DFT results

| formula | symmetry | system | method | result |
|---|---|---|---|---|
| Ti$_{6}$Cd$_{2}$Cu | #69 | +2.25% uniaxial strain along [010], other dimensions held | DFT-PBEsol | mean density of states in a window of roughly ±0.2 eV centred on E$_{F}$ 0.856 states/eV per atom; E(ε) − E(0) 3.181 meV per atom; axial stress under uniaxial loading (tensile positive) 2.673 GPa |
| Sb$_{4}$AlN$_{5}$ | #160 | on the lattice of In4AlN5 | DFT-HSE06 | mean density of states in a window of roughly ±0.2 eV centred on E$_{F}$ 0.272 states/eV per atom |
| moncheite (platinum ditelluride) | - | +1.5% shear strain between [1-100] and [11-20] | HSEsol | mean density of states in a window of roughly ±0.2 eV centred on E$_{F}$ 0.308 states/eV per atom; ⟨v$_{F}$⟩ 5.743 10⁵ m/s; E(ε) − E(0) 1.074 meV per atom; σ$_{shear}$ 0.943 GPa |
| Y2PdAg | Fm-3m | - | DFT-r2SCAN | mean density of states in a window of roughly ±0.2 eV centred on E$_{F}$ 0.666 states/eV per atom; ⟨v$_{F}$⟩ 5.744 10⁵ m/s; isotropic shear modulus μ (Hill approximation) 29.30 GPa; polycrystalline Young's modulus (Hill) 78.77 GPa; elastic stiffness coefficient c$_{11}$ 123.0 GPa; elastic stiffness coefficient c$_{12}$ 64.77 GPa |
| Fr2AuCl5 | P4/mmm | - | v2-sregTM | mean density of states in a window of roughly ±0.2 eV centred on E$_{F}$ 0.453 states/eV per atom |
| InGa$_{4}$N$_{3}$Sb$_{2}$ | #160 | - | DFT-HSE06 | mean density of states in a window of roughly ±0.2 eV centred on E$_{F}$ 0.229 states/eV per atom |
| iridium monoboride | #63 | on the lattice of NiB | DFT-PBEsol | mean density of states in a window of roughly ±0.2 eV centred on E$_{F}$ 0.277 states/eV per atom; ⟨v$_{F}$⟩ 6.117 10⁵ m/s; direction-averaged Drude plasma frequency 6.329 eV; directionally averaged resistivity–mean free path product 8.742 10⁻¹⁶ Ω m² |
| Fe$_{3}$NiB$_{2}$ | #42 | - | DFT-PBEsol | mean density of states in a window of roughly ±0.2 eV centred on E$_{F}$ 0.748 states/eV per atom; degree of spin polarisation around E$_{F}$ -18.82 %; isotropic shear modulus μ (Hill approximation) 130.3 GPa; polycrystalline Young's modulus (Hill) 334.9 GPa; max. atomic spin moment m$_{s}$ 1.976 μB; Poisson's ratio (Hill) 0.286 |
| Sr2MnO3 | Immm | - | DFT (LDA) | mean density of states in a window of roughly ±0.2 eV centred on E$_{F}$ 0.200 states/eV per atom; degree of spin polarisation around E$_{F}$ -22.34 %; max. atomic spin moment m$_{s}$ 3.005 μB |
| YScIrZn | F-43m | - | DFT-r2SCAN | mean density of states in a window of roughly ±0.2 eV centred on E$_{F}$ 0.525 states/eV per atom; ⟨v$_{F}$⟩ 5.789 10⁵ m/s; direction-averaged Drude plasma frequency 5.040 eV; directionally averaged resistivity–mean free path product 11.55 10⁻¹⁶ Ω m² |
| MgLa2 | Cmcm | +0.5% biaxial strain in the (001) plane | r2SCAN+D3(BJ) | mean density of states in a window of roughly ±0.2 eV centred on E$_{F}$ 1.110 states/eV per atom |
| L10 VPt | - | -1% biaxial strain in the (001) plane | DFT-r2SCAN | mean density of states in a window of roughly ±0.2 eV centred on E$_{F}$ 0.610 states/eV per atom; ⟨v$_{F}$⟩ 5.071 10⁵ m/s; E(ε) − E(0) 4.889 meV per atom; mean in-plane normal stress in the tension-positive convention -5.694 GPa |